When the conversion of [B(C<sub>2</sub>H<sub>3</sub>O<sub>2</sub>)(OH)<sub>2</sub>] to [B(C<sub>2</sub>H<sub>3</sub>O<sub>2</sub>)<sub>2</sub>(OH)(H<sub>2</sub>O)] by uptake of one C<sub>2</sub>H<sub>4</sub>O<sub>2</sub> molecule in water (ligand, in any protonation state: acetate) is calculated with ωB97M-V/SMD//B3LYP-D4 with 12 explicit outer waters (remark: not checked against measurements, and ωB97M-V/SMD's mean absolute error on binding constants is 2.5 log units), the logarithmic equilibrium constant log K at 25 °C is 0.7 and the standard Gibbs energy of reaction (Δ<sub>r</sub>G°) at 25 °C is -3.8 kJ/mol.

We ran HSE06 ΔSCF on r2SCAN geometries on the complex formed by a magnesium dopant on an indium site and a beryllium dopant on an indium site (Mg<sub>In</sub>–Be<sub>In</sub>) in ZB indium phosphide (charge 0, atom: P with 1 Be at 2.21 Å, 1 P at 2.26 Å and 2 In at 2.62 Å, 2.2 Å from the defect) (remark: such values missed their lab check, which had only other elements; one k-point can split like atoms by about 0.3 eV) and found that its binding-energy shift of the P 2p photoemission peak from its position in the defect-free material is 0.43 eV.

When a tin dopant on a phosphorus site (Sn<sub>P</sub>) in cubic GaAl<sub>3</sub>P<sub>4</sub> in P-43m (an ordered alloy) is calculated with DD-RSH-CAM (remark: a charge may not be stable; this method missed its lab check), the maximum stable charge state, q<sub>max</sub> is 2 e.

When an O atom (bonded to 2 Hf at 2.12 to 2.19 Å and 2 Zr at 2.14 to 2.29 Å; 2.4 Å from the defect's centre; 5.1 Å into the orthorhombic Hf0.5Zr0.5O2 from the interface) at an O vacancy (charge 0; 5.9 Å into the orthorhombic Hf0.5Zr0.5O2 from the interface) in a stack of orthorhombic Hf<sub>0.5</sub>Zr<sub>0.5</sub>O<sub>2</sub>(100)/amorphous SiO<sub>2</sub> stack is calculated with PBEsol ΔSCF on HSE06 geometries (remark: atoms' shifts narrowly missed their lab check; one small model of the interface; the alloy is an ordered stand-in), the O 1s core-level binding-energy shift relative to the mean line inside the defect-free orthorhombic Hf<sub>0.5</sub>Zr<sub>0.5</sub>O<sub>2</sub> is 0.27 eV, the initial-state (ground-state) contribution to the O 1s CLS vs. the mean line in pristine orthorhombic Hf<sub>0.5</sub>Zr<sub>0.5</sub>O<sub>2</sub> is 0.34 eV and the final-state binding-energy shift ΔE<sub>final</sub> of O 1s w.r.t. the interior average of defect-free o-phase Hf<sub>0.5</sub>Zr<sub>0.5</sub>O<sub>2</sub> is -0.07 eV.